[PET-OMAD-S (machine-learned potential)] AgPt2Sc4Zn (R-3m), neutral Sc-on-Pt antisite defect, relative to the pure elements, supercell of 32 atoms: formation enthalpy = 3.2 eV